Relaxed structures from a DFT study of these cases:
- a Si dangling bond (backed by three N) with added O near the interface of Si3N4 on the polar faces of GaN
- a Si dangling bond (backed by three N) near the interface of Si3N4 on the polar faces of GaN

They can include metastable forms and reference structures, such as a clean host or a free molecule. Learned potentials proposed many of the starting structures, and made any amorphous part.

A periodic cell (Ga75H20N146OSi50, net moment 1 μB), relaxed in r2SCAN:
292
Lattice="11.4786 0 0 -0.4415 11.4701 0 -0.2932 -0.2245 23.9293" pbc="T T T"
H 7.192 10.334 0.026
N 10.134 1.224 0.449
N -0.012 6.622 0.582
N 9.148 4.405 0.714
N 6.078 5.026 0.73
N 1.662 0.426 0.848
N 6.964 1.981 0.795
N 2.139 8.854 0.837
N 10.511 9.632 0.782
N 4.284 11.107 0.809
N 3.804 2.708 0.861
N 0.715 3.55 0.872
N 3.009 5.771 0.879
N 8.268 7.365 0.925
N 5.228 8.091 0.903
N 7.387 10.416 1.013
Ga 8.711 2.498 1.256
Ga 9.204 10.969 1.313
Ga 0.372 1.662 1.375
Ga 5.662 3.191 1.394
Ga 10.913 4.872 1.446
Ga 7.8 5.572 1.448
Ga 4.701 6.282 1.41
Ga 1.747 7.031 1.378
Ga 10.096 7.842 1.357
Ga 0.813 10.177 1.386
Ga 6.507 0.291 1.461
Ga 3.343 0.897 1.479
Ga 2.543 4.082 1.476
Ga 3.888 9.345 1.494
Ga 6.961 8.625 1.552
N 0.331 1.735 3.345
N 8.774 2.503 3.269
N 10.079 7.847 3.312
N 9.197 10.938 3.291
N 6.513 0.206 3.406
N 3.45 0.949 3.417
N 5.632 3.269 3.353
N 2.544 4 3.413
N 10.941 4.831 3.357
N 7.845 5.551 3.368
N 4.787 6.32 3.382
N 1.666 7.091 3.358
N 3.886 9.369 3.413
N 0.791 10.122 3.359
N 6.977 8.618 3.457
Ga 1.658 0.448 3.991
Ga 10.066 1.235 3.992
Ga 6.99 2.006 3.957
Ga 3.882 2.739 4.023
Ga 0.778 3.505 4
Ga 9.18 4.268 3.978
Ga 6.076 5.035 4.012
Ga 2.999 5.805 3.978
Ga -0.078 6.603 4.017
Ga 8.323 7.335 4.005
Ga 5.206 8.086 4.049
Ga 2.1 8.863 4.017
Ga 10.506 9.648 3.968
Ga 7.435 10.431 3.999
Ga 4.325 11.16 4.055
N 6.993 1.993 5.925
N 0.794 3.507 5.948
N 9.195 4.272 5.926
N 3.006 5.801 5.939
N 8.325 7.34 5.943
N 10.509 9.649 5.923
N 7.441 10.418 5.948
N 1.672 0.459 5.957
N 10.075 1.225 5.953
N 3.892 2.746 5.969
N 6.103 5.029 5.95
N -0.085 6.58 5.959
N 5.215 8.096 5.982
N 2.116 8.875 5.963
N 4.332 11.164 5.994
Ga 6.551 0.214 6.588
Ga 3.434 0.971 6.608
Ga 0.362 1.732 6.617
Ga 8.747 2.493 6.586
Ga 5.66 3.245 6.591
Ga 2.562 4.018 6.591
Ga 10.961 4.78 6.578
Ga 7.87 5.551 6.556
Ga 4.772 6.294 6.578
Ga 1.697 7.082 6.576
Ga 10.083 7.879 6.581
Ga 6.996 8.627 6.558
Ga 3.884 9.374 6.595
Ga 0.79 10.151 6.601
Ga 9.201 10.913 6.603
N 6.552 0.205 8.547
N 8.753 2.495 8.539
N 5.662 3.236 8.541
N 2.57 4.009 8.546
N 10.98 4.773 8.526
N 7.877 5.559 8.492
N 4.789 6.277 8.518
N 1.707 7.079 8.515
N 10.096 7.905 8.524
N 7.007 8.631 8.498
N 3.895 9.363 8.532
N 3.442 0.976 8.558
N 0.379 1.731 8.583
N 0.803 10.15 8.562
N 9.209 10.911 8.561
Ga 9.198 4.295 9.133
Ga -0.079 6.587 9.089
Ga 8.332 7.346 9.109
Ga 5.245 8.072 9.084
Ga 4.323 11.161 9.145
Ga 1.701 0.445 9.248
Ga 10.084 1.226 9.191
Ga 6.99 1.985 9.194
Ga 3.895 2.752 9.221
Ga 0.829 3.511 9.238
Ga 6.13 5.013 9.152
Ga 3.016 5.79 9.162
Ga 2.124 8.862 9.167
Ga 7.438 10.403 9.177
Ga 10.537 9.674 9.261
N -0.102 6.607 10.995
N 8.353 7.357 11.022
N 5.28 8.031 11.004
N 10.075 1.234 11.132
N 9.198 4.327 11.059
N 6.152 4.983 11.103
N 3.016 5.794 11.103
N 2.147 8.837 11.118
N 7.429 10.404 11.15
N 4.297 11.127 11.077
N 1.717 0.432 11.204
N 7 1.977 11.166
N 3.904 2.763 11.179
N 0.838 3.525 11.242
N 10.553 9.727 11.29
Ga 3.967 9.3 11.587
Ga 6.481 0.176 11.723
Ga 8.789 2.551 11.709
Ga 10.96 4.854 11.654
Ga 7.879 5.612 11.736
Ga 4.805 6.257 11.668
Ga 1.639 7.027 11.661
Ga 10.094 7.884 11.719
Ga 7.02 8.583 11.667
Ga 0.368 1.7 11.843
Ga 5.67 3.23 11.794
Ga 3.475 0.961 11.86
Ga 2.617 4.062 11.931
Ga 0.922 10.128 11.946
Ga 9.139 10.988 11.851
H 3.61 1.077 13.421
H 0.285 1.452 13.382
N 1.322 7.134 13.546
N 4.152 8.762 13.512
N 6.152 0.104 13.57
N 9.047 2.903 13.559
N 10.819 5.175 13.598
N 5.051 6.132 13.559
N 9.995 7.797 13.616
N 7.037 8.281 13.552
N 8.109 5.733 13.668
N 2.966 4.329 13.807
N 1.594 9.844 13.847
N 9.085 -0.047 13.946
N 5.611 3.199 13.94
H 4.287 9.699 13.923
H 0.019 4.509 14.002
H 6.581 3.495 14.114
Si 9.197 4.528 14.104
Si 5.531 7.649 14.12
Si 2.389 8.338 14.071
Si -0.217 6.825 14.244
Si 8.416 7.398 14.158
Si 4.547 4.746 14.397
H 0.517 2.568 14.469
H 9.363 10.882 14.465
Si 7.005 11.197 14.626
Si 5.738 1.428 14.652
Si 8.958 1.675 14.736
N 0.603 3.328 15.148
N 7.376 1.391 15.324
Si 2.187 3.931 15.269
Si 1.078 10.438 15.322
N 3.141 7.851 15.452
N 1.67 0.652 15.613
N 10.853 10.489 15.746
N 9.269 4.224 15.764
N 5.769 7.677 15.841
N 4.746 0.567 15.925
N 10.228 1.718 15.94
N 3.402 2.83 15.893
N 8.494 7.866 15.87
N 6.617 10.201 15.932
N -0.383 6.785 16.023
Si 10.695 3.366 16.199
N 4.642 5.011 16.157
Si 0.02 0.654 16.332
Si 3.112 1.245 16.319
H 9.091 4.988 16.404
N 1.883 5.274 16.354
Si 7.071 8.612 16.445
Si 4.339 8.067 16.585
Si 9.813 7.562 16.924
N 1.457 9.631 16.941
Si 5.289 10.91 16.905
H 6.408 2.216 17.135
Si 4.51 3.516 17.053
Si 3.31 5.6 17.219
Si 0.473 5.731 17.181
N 4.234 9.598 17.406
Si -0.179 10.026 17.36
N -0.378 4.17 17.638
N 5.659 2.476 17.779
H 6.839 5.995 17.846
N 3.42 7.229 17.775
N 2.595 1.467 17.937
N 10.346 8.845 18.009
Si 2.667 8.939 17.966
N -0.004 0.176 18.059
N 9.428 6.386 18.113
N 6.809 0.137 18.196
N 7.077 8.772 18.158
N 3.448 4.191 18.254
H 2.048 0.726 18.358
H 8.811 2.068 18.585
N 0.675 6.673 18.683
Si 7.946 5.944 18.82
Si 7.343 10.365 18.899
Si 2.705 2.832 18.961
N 9.709 2.145 19.06
Si 10.083 3.843 19.073
Si 5.847 1.292 19.174
Si 10.411 0.622 19.409
N 8.373 4.379 19.385
Si 10.595 6.477 19.42
N 8.971 10.649 19.498
N 2.098 8.836 19.585
Si 6.473 8.101 19.702
Si 10.097 9.264 19.691
N 4.93 -0.141 19.966
N 3.911 2.24 20.037
N 1.37 3.038 20.046
N 10.937 4.928 20.121
Si 1.666 7.208 20.089
N 5.477 4.8 20.245
N 7.482 6.842 20.243
N 4.881 7.884 20.309
N 6.614 9.729 20.328
N 6.457 2.392 20.434
N 9.895 7.728 20.354
N 2.116 0.304 20.547
Si 7.124 3.993 20.489
N 2.667 5.87 20.513
Si 1.131 4.638 20.713
N -0.084 9.867 20.726
Si 3.754 0.709 20.794
Si 4.952 3.262 20.81
Si 4.455 6.196 20.815
Si 1.664 10.058 20.754
Si 4.765 9.713 20.863
N 10.975 0.939 21.143
Si 1.116 1.589 21.087
H -0.462 10.692 21.205
Si 8.67 7.345 21.485
N 0.676 7.331 21.643
H 0.127 8.189 21.568
N 3.112 9.852 21.798
Si 7.246 10.073 21.926
N 8.351 0.259 22.146
N 7.306 4.335 22.224
N 8.188 8.725 22.328
H 7.538 0.814 22.44
N 4.477 3.556 22.429
N 0.732 4.805 22.399
N 9.511 6.005 22.393
O 5.013 6.157 22.399
N 5.524 10.149 22.437
N 4.049 0.925 22.472
Si 9.774 1.246 22.504
N 10.067 3.02 22.541
N 1.629 2.273 22.586
Si -0.207 6.215 22.707
Si 8.921 4.391 22.876
Si 5.678 4.729 22.926
Si 4.038 10.828 22.998
Si 3.38 2.367 23.078
Si 0.327 3.322 23.087
H 1.911 8.623 23.745
H 10.148 9.386 23.69
H 7.926 7.304 23.844
H 4.968 7.863 23.81

A periodic cell (Ga75H20N146OSi50, charge -1), relaxed in r2SCAN:
292
Lattice="11.4786 0 0 -0.4415 11.4701 0 -0.2932 -0.2245 23.9293" pbc="T T T"
H 7.275 10.256 0.021
N 10.161 1.202 0.467
N 0.01 6.608 0.572
N 9.198 4.38 0.716
N 1.684 0.41 0.849
N 6.997 1.95 0.806
N 3.84 2.694 0.832
N 6.146 4.964 0.761
N 2.162 8.834 0.826
N 10.534 9.613 0.788
N 4.304 11.072 0.78
N 0.762 3.531 0.861
N 3.051 5.752 0.872
N 8.298 7.337 0.948
N 5.259 8.062 0.901
N 7.418 10.38 1.012
Ga 8.746 2.475 1.26
Ga 9.231 10.951 1.325
Ga 6.529 0.251 1.435
Ga 3.373 0.884 1.447
Ga 0.402 1.653 1.373
Ga 5.686 3.147 1.41
Ga 10.963 4.856 1.434
Ga 4.749 6.245 1.4
Ga 1.774 7.007 1.356
Ga 10.131 7.819 1.36
Ga 0.84 10.159 1.385
Ga 2.581 4.059 1.462
Ga 7.858 5.54 1.473
Ga 3.911 9.319 1.482
Ga 6.989 8.595 1.563
N 0.355 1.722 3.348
N 8.796 2.488 3.277
N 1.69 7.074 3.348
N 10.102 7.833 3.32
N 9.218 10.921 3.302
N 6.532 0.181 3.393
N 3.473 0.933 3.4
N 5.653 3.246 3.366
N 2.57 3.984 3.407
N 10.969 4.815 3.354
N 7.875 5.532 3.39
N 4.815 6.299 3.377
N 3.906 9.349 3.404
N 0.812 10.106 3.36
N 6.998 8.598 3.467
Ga 1.683 0.434 3.986
Ga 10.09 1.22 3.996
Ga 7.011 1.98 3.955
Ga 3.899 2.719 4.026
Ga 0.804 3.492 4.001
Ga 9.212 4.25 3.987
Ga 6.099 5.015 4.019
Ga 3.023 5.79 3.973
Ga -0.052 6.588 4.018
Ga 8.348 7.322 4.019
Ga 2.12 8.845 4.015
Ga 10.529 9.633 3.977
Ga 7.453 10.414 4.004
Ga 4.343 11.143 4.047
Ga 5.223 8.067 4.051
N 7.004 1.979 5.926
N 9.213 4.264 5.935
N 3.019 5.794 5.939
N 10.525 9.64 5.932
N 1.687 0.448 5.957
N 10.091 1.214 5.957
N 3.9 2.734 5.974
N 0.809 3.5 5.954
N 6.112 5.022 5.958
N -0.068 6.573 5.962
N 8.34 7.335 5.956
N 5.222 8.085 5.984
N 2.127 8.866 5.962
N 7.451 10.407 5.954
N 4.341 11.152 5.991
Ga 6.556 0.202 6.595
Ga 3.445 0.959 6.619
Ga 0.379 1.723 6.623
Ga 8.76 2.483 6.586
Ga 5.67 3.235 6.592
Ga 2.576 4.015 6.6
Ga 10.98 4.778 6.59
Ga 7.881 5.543 6.561
Ga 4.78 6.289 6.594
Ga 1.713 7.076 6.589
Ga 10.101 7.87 6.596
Ga 7 8.618 6.57
Ga 3.891 9.364 6.604
Ga 0.806 10.143 6.615
Ga 9.213 10.903 6.608
N 8.756 2.493 8.535
N 5.662 3.235 8.539
N 10.992 4.784 8.537
N 7.876 5.56 8.493
N 4.785 6.282 8.536
N 1.717 7.084 8.527
N 10.107 7.903 8.539
N 6.995 8.627 8.509
N 3.889 9.357 8.539
N 6.545 0.196 8.552
N 3.443 0.969 8.57
N 0.386 1.728 8.591
N 2.576 4.015 8.555
N 0.812 10.146 8.579
N 9.212 10.908 8.563
Ga 9.204 4.298 9.124
Ga -0.057 6.597 9.127
Ga 8.334 7.351 9.109
Ga 5.231 8.078 9.125
Ga 10.086 1.226 9.194
Ga 6.989 1.981 9.188
Ga 3.894 2.751 9.228
Ga 0.835 3.512 9.248
Ga 6.125 5.014 9.156
Ga 3.011 5.795 9.2
Ga 2.128 8.859 9.213
Ga 7.44 10.4 9.181
Ga 4.315 11.143 9.169
Ga 1.703 0.441 9.276
Ga 10.543 9.678 9.28
N 9.199 4.342 11.043
N -0.067 6.633 11.038
N 8.346 7.376 11.017
N 5.246 8.044 11.05
N 10.065 1.245 11.129
N 6.99 1.974 11.15
N 6.139 4.986 11.102
N 3.001 5.803 11.141
N 7.424 10.406 11.145
N 4.274 11.103 11.098
N 1.707 0.432 11.24
N 3.892 2.766 11.18
N 0.833 3.532 11.243
N 2.137 8.841 11.159
N 10.547 9.745 11.302
Ga 6.468 0.171 11.707
Ga 8.775 2.567 11.691
Ga 10.962 4.869 11.652
Ga 7.87 5.625 11.708
Ga 4.793 6.253 11.702
Ga 10.092 7.898 11.72
Ga 7 8.591 11.672
Ga 3.931 9.288 11.718
Ga 5.662 3.226 11.793
Ga 1.664 7.056 11.795
Ga 3.473 0.965 11.867
Ga 0.354 1.714 11.854
Ga 9.125 11.003 11.866
Ga 2.606 4.064 11.964
Ga 0.921 10.117 12.008
H 3.666 1.103 13.433
H 0.232 1.518 13.391
N 6.11 0.06 13.539
N 8.975 2.949 13.534
N 6.996 8.288 13.549
N 10.8 5.2 13.577
N 8.086 5.77 13.619
N 5.02 6.116 13.59
N 9.992 7.819 13.61
N 1.377 7.151 13.699
N 4.065 8.711 13.666
N 2.95 4.323 13.834
N 9.043 -0.002 13.92
N 5.58 3.159 13.88
N 1.543 9.85 13.918
H -0.006 4.539 14.005
H 6.55 3.421 14.094
Si 9.161 4.571 14.07
Si 8.399 7.419 14.127
Si 5.499 7.635 14.148
H 4.258 9.639 14.073
Si -0.225 6.841 14.262
Si 4.555 4.692 14.408
Si 2.371 8.374 14.405
H 0.501 2.673 14.473
H 9.332 10.963 14.476
Si 5.634 1.378 14.601
Si 6.969 11.208 14.597
Si 8.869 1.723 14.707
N 0.572 3.423 15.164
N 7.291 1.398 15.28
Si 2.188 3.961 15.326
Si 0.923 10.576 15.282
N 1.544 0.788 15.537
N 9.205 4.306 15.733
N 10.689 10.631 15.686
N 5.707 7.682 15.841
N 8.462 7.863 15.826
N 4.667 0.499 15.885
N 10.128 1.826 15.904
N 3.364 2.77 15.869
N 6.588 10.198 15.884
N -0.425 6.761 16.009
N 2.797 8.136 16.027
N 4.717 4.863 16.135
Si 10.629 3.454 16.168
Si -0.079 0.784 16.297
Si 3.03 1.209 16.304
H 9.041 5.091 16.349
Si 7.037 8.615 16.38
N 1.961 5.269 16.478
Si 4.34 7.929 16.786
Si 9.768 7.558 16.899
N 1.292 9.971 16.931
Si 5.244 10.859 16.873
Si 4.521 3.383 17.015
H 6.405 2.08 17.087
Si 0.487 5.757 17.178
Si -0.356 10.163 17.308
Si 3.459 5.484 17.356
N 4.258 9.584 17.485
N 11.045 4.199 17.617
Si 2.529 9.062 17.628
N 5.673 2.365 17.74
H 6.692 5.965 17.812
N 10.248 8.904 17.928
N -0.13 0.294 18.01
N 2.604 1.385 17.952
N 3.951 6.902 18.021
N 6.85 0.13 18.12
N 9.281 6.415 18.09
N 7.15 8.827 18.095
N 3.525 4.017 18.255
H 2.074 0.63 18.361
H 8.776 2.055 18.586
N 0.479 6.783 18.577
Si 7.823 5.867 18.743
Si 7.419 10.434 18.831
Si 2.633 2.778 18.974
Si 10.036 3.841 19.033
Si 5.898 1.221 19.118
N 9.631 2.16 19.129
N 8.312 4.333 19.3
Si 10.399 0.667 19.431
Si 10.482 6.469 19.374
N 2.117 8.764 19.369
N 9.002 10.678 19.498
Si 6.532 8.278 19.593
Si 10.084 9.264 19.631
N 4.938 -0.096 19.923
Si 1.616 7.108 19.93
N 1.188 2.946 19.957
N 10.788 4.937 20.096
N 3.748 2.306 20.184
N 5.667 4.766 20.23
N 2.264 5.611 20.222
N 7.304 6.82 20.25
N 9.755 7.741 20.291
N 6.681 9.852 20.27
N 6.388 2.317 20.393
N 5.043 7.976 20.371
N 2.123 0.255 20.522
Si 7.196 3.815 20.469
Si 0.993 4.604 20.606
N -0.052 9.831 20.586
Si 1.709 9.984 20.575
Si 3.745 0.715 20.787
Si 4.914 3.315 20.76
Si 5.575 6.39 20.828
Si 4.779 9.758 20.819
Si 1.12 1.555 21.056
H -0.406 10.646 21.102
N 10.984 0.886 21.166
Si 8.657 7.363 21.523
N 0.628 7.35 21.6
H 0.124 8.234 21.568
N 3.148 9.84 21.692
Si 7.248 10.118 21.899
N 8.367 0.275 22.173
N 7.417 4.139 22.211
N 8.136 8.734 22.327
N 4.559 3.587 22.427
N 0.656 4.789 22.351
N 9.479 6.018 22.406
O 5.562 6.176 22.45
N 5.542 10.178 22.393
H 7.569 0.818 22.524
N 4.061 0.909 22.47
Si 9.811 1.221 22.513
N 1.672 2.28 22.543
N 10.116 2.978 22.552
Si -0.2 6.226 22.663
Si 8.993 4.343 22.87
Si 3.421 2.381 23.033
Si 5.845 4.612 22.963
Si 4.041 10.808 22.956
Si 0.369 3.314 23.065
H 1.919 8.603 23.732
H 10.183 9.376 23.696
H 5.018 7.847 23.81
H 7.942 7.245 23.866

A periodic cell (Ga75H20N146OSi50, net moment 1 μB), relaxed in r2SCAN:
292
Lattice="11.4786 0 0 -0.4415 11.4701 0 -0.2932 -0.2245 23.9293" pbc="T T T"
H 7.243 10.372 0.017
N 10.136 1.253 0.439
N 6.102 5.073 0.585
N 0.003 6.645 0.555
N 9.174 4.421 0.71
N 1.675 0.451 0.839
N 6.987 1.991 0.778
N 3.85 2.737 0.788
N 3.033 5.794 0.842
N 2.15 8.871 0.826
N 10.525 9.657 0.779
N 4.288 11.102 0.783
N 0.768 3.577 0.867
N 8.291 7.395 0.912
N 5.25 8.111 0.863
N 7.402 10.438 1.01
Ga 8.732 2.513 1.251
Ga 5.694 3.226 1.333
Ga 4.731 6.298 1.35
Ga 9.22 10.999 1.31
Ga 6.509 0.304 1.442
Ga 3.365 0.923 1.441
Ga 0.383 1.69 1.357
Ga 2.588 4.099 1.45
Ga 10.945 4.891 1.431
Ga 7.812 5.6 1.398
Ga 1.763 7.045 1.358
Ga 10.117 7.863 1.35
Ga 0.83 10.201 1.382
Ga 6.98 8.646 1.542
Ga 3.9 9.351 1.491
N 0.346 1.755 3.335
N 8.788 2.52 3.263
N 5.65 3.297 3.309
N 10.96 4.848 3.345
N 7.854 5.57 3.332
N 4.808 6.337 3.338
N 1.684 7.105 3.342
N 10.098 7.864 3.308
N 9.212 10.956 3.292
N 6.521 0.221 3.392
N 3.469 0.971 3.389
N 2.57 4.018 3.391
N 6.989 8.636 3.448
N 3.899 9.38 3.406
N 0.807 10.14 3.355
Ga 6.999 2.025 3.935
Ga 1.676 0.469 3.978
Ga 10.082 1.253 3.988
Ga 3.905 2.757 4.004
Ga 0.801 3.524 3.987
Ga 9.193 4.29 3.96
Ga 6.091 5.056 3.992
Ga 3.023 5.824 3.961
Ga -0.06 6.619 4.012
Ga 8.337 7.351 3.992
Ga 5.221 8.096 4.04
Ga 2.112 8.876 4.014
Ga 10.521 9.665 3.969
Ga 7.446 10.449 3.995
Ga 4.335 11.176 4.044
N 6.999 2.006 5.911
N 0.809 3.523 5.943
N 9.207 4.29 5.915
N 6.109 5.047 5.938
N 3.02 5.817 5.929
N 8.337 7.355 5.937
N 10.523 9.661 5.928
N 7.448 10.429 5.947
N 1.686 0.471 5.952
N 10.088 1.238 5.95
N 3.903 2.757 5.958
N -0.069 6.595 5.957
N 5.222 8.105 5.976
N 2.125 8.886 5.962
N 4.337 11.173 5.987
Ga 7.878 5.566 6.548
Ga 6.555 0.225 6.584
Ga 3.444 0.982 6.611
Ga 0.377 1.746 6.614
Ga 8.756 2.507 6.57
Ga 5.669 3.259 6.581
Ga 2.577 4.036 6.587
Ga 10.975 4.798 6.577
Ga 4.779 6.31 6.587
Ga 1.711 7.094 6.584
Ga 10.097 7.889 6.587
Ga 7 8.637 6.561
Ga 3.891 9.383 6.599
Ga 0.804 10.164 6.61
Ga 9.211 10.924 6.601
N 6.548 0.205 8.548
N 8.758 2.504 8.526
N 5.665 3.245 8.535
N 2.58 4.026 8.549
N 10.993 4.795 8.532
N 7.879 5.572 8.487
N 4.786 6.293 8.536
N 1.719 7.091 8.527
N 10.108 7.911 8.536
N 6.999 8.634 8.506
N 3.893 9.366 8.539
N 3.447 0.979 8.569
N 0.39 1.74 8.587
N 0.815 10.156 8.58
N 9.215 10.917 8.562
Ga 9.206 4.306 9.116
Ga 6.13 5.024 9.147
Ga -0.056 6.606 9.126
Ga 8.337 7.359 9.11
Ga 5.236 8.088 9.124
Ga 10.089 1.236 9.185
Ga 6.993 1.987 9.178
Ga 3.897 2.761 9.219
Ga 0.839 3.523 9.238
Ga 3.013 5.803 9.198
Ga 2.133 8.865 9.206
Ga 7.443 10.406 9.175
Ga 4.319 11.152 9.167
Ga 1.706 0.451 9.27
Ga 10.545 9.684 9.274
N 9.204 4.337 11.041
N -0.062 6.635 11.045
N 8.354 7.372 11.025
N 10.074 1.244 11.127
N 6.148 4.985 11.1
N 5.254 8.045 11.058
N 7.433 10.399 11.146
N 4.284 11.101 11.105
N 1.717 0.433 11.244
N 6.998 1.965 11.15
N 3.899 2.765 11.182
N 0.843 3.534 11.244
N 3.007 5.798 11.153
N 2.145 8.833 11.159
N 10.556 9.738 11.308
Ga 10.966 4.868 11.643
Ga 6.481 0.16 11.711
Ga 8.783 2.562 11.688
Ga 7.88 5.618 11.708
Ga 4.803 6.252 11.691
Ga 10.097 7.895 11.735
Ga 7.01 8.586 11.683
Ga 3.935 9.284 11.721
Ga 0.361 1.716 11.848
Ga 5.675 3.219 11.77
Ga 1.669 7.054 11.8
Ga 3.484 0.963 11.867
Ga 9.136 10.999 11.855
Ga 2.616 4.057 11.962
Ga 0.931 10.112 11.99
H 3.692 1.105 13.437
H 0.237 1.542 13.392
N 8.973 2.933 13.542
N 6.142 0.026 13.553
N 10.805 5.183 13.579
N 8.089 5.746 13.627
N 5.026 6.101 13.587
N 9.999 7.797 13.637
N 7.003 8.271 13.567
N 1.395 7.119 13.723
N 4.064 8.687 13.691
N 9.064 -0.02 13.921
N 5.612 3.134 13.901
N 2.996 4.248 13.869
N 1.569 9.828 13.914
H 0.01 4.529 13.988
H 6.59 3.39 14.089
Si 9.168 4.552 14.079
Si 8.401 7.391 14.145
H 4.263 9.619 14.086
Si 5.501 7.622 14.157
Si -0.215 6.816 14.275
Si 4.603 4.663 14.381
Si 2.379 8.348 14.432
H 0.542 2.703 14.459
H 9.37 10.951 14.464
Si 5.686 1.346 14.605
Si 7.002 11.156 14.614
Si 8.893 1.695 14.703
N 0.614 3.431 15.175
Si 0.934 10.594 15.239
N 7.325 1.358 15.303
Si 2.227 3.939 15.358
N 1.577 0.807 15.517
N 10.7 10.642 15.636
N 9.237 4.297 15.747
N 4.687 0.513 15.896
N 10.159 1.827 15.899
N 5.681 7.662 15.853
N 8.455 7.787 15.861
N 6.616 10.151 15.912
N -0.382 6.721 16.035
N 3.388 2.832 16.067
N 4.8 4.871 16.125
N 2.783 8.064 16.086
Si 10.663 3.453 16.166
Si -0.06 0.775 16.289
Si 3.055 1.211 16.312
H 9.045 5.064 16.378
Si 7.03 8.546 16.431
N 2.044 5.201 16.571
Si 4.352 7.954 16.833
Si 9.764 7.472 16.928
N 1.273 9.983 16.873
Si 5.274 10.845 16.883
Si 4.702 3.4 17.016
H 6.535 2.055 17.114
Si 0.537 5.735 17.2
Si 3.575 5.528 17.262
Si -0.382 10.12 17.251
N 4.215 9.607 17.452
N -0.351 4.172 17.618
Si 2.506 9.129 17.586
N 5.777 2.345 17.735
N 2.54 1.4 17.933
H 6.78 5.749 17.912
N 10.261 8.851 17.913
N -0.139 0.23 17.988
N 9.332 6.315 18.128
N 4.037 6.867 18.074
N 7.04 8.697 18.143
N 6.812 0.05 18.165
H 9.023 2.062 18.277
H 1.956 0.689 18.355
N 3.821 4.145 18.475
N 0.558 6.739 18.62
Si 7.876 5.76 18.896
Si 7.326 10.287 18.883
N 9.709 2.126 19.032
Si 2.777 2.708 18.995
Si 10.141 3.832 19.041
Si 5.825 1.153 19.142
N 2.06 8.861 19.33
Si 10.375 0.602 19.399
N 8.455 4.246 19.427
Si 10.521 6.444 19.397
N 8.945 10.621 19.485
N 4.687 4.611 19.646
Si 10.056 9.238 19.617
Si 6.431 8.028 19.691
N 4.496 11.224 19.938
N 4.029 2.076 19.96
N 1.47 3.061 20.045
Si 1.546 7.301 19.954
N 10.981 4.917 20.092
N 7.402 6.737 20.254
N 9.817 7.719 20.303
N 4.829 7.908 20.305
N 6.627 9.657 20.319
N 6.475 2.278 20.353
N 2.474 5.923 20.388
Si 4.233 6.19 20.433
N 2.103 0.305 20.501
N -0.093 9.868 20.576
Si 1.656 10.042 20.582
Si 5.043 3.207 20.653
Si 7.85 3.204 20.7
Si 1.161 4.683 20.679
Si 3.765 0.589 20.786
Si 4.742 9.635 20.819
N 10.962 0.961 21.107
Si 1.122 1.591 21.071
H -0.468 10.65 21.122
Si 8.619 7.293 21.459
H 0.045 8.237 21.55
N 0.62 7.397 21.583
N 3.072 9.842 21.694
O 5.101 5.901 21.882
Si 7.22 10.001 21.919
N 8.353 0.187 22.182
N 7.382 4.158 22.171
N 4.609 3.455 22.296
N 8.142 8.647 22.343
N 4.039 0.868 22.45
N 0.775 4.843 22.374
N 9.519 5.993 22.367
N 5.489 10.08 22.414
Si 9.752 1.278 22.465
H 7.561 0.703 22.586
N 1.67 2.285 22.556
N 10.16 3.047 22.579
Si -0.196 6.242 22.669
Si 5.752 4.665 22.766
Si 8.973 4.382 22.875
Si 3.44 2.354 23.002
Si 4.017 10.773 22.965
Si 0.395 3.358 23.08
H 1.914 8.647 23.732
H 10.168 9.413 23.687
H 7.955 7.383 23.833
H 5.002 7.959 23.773
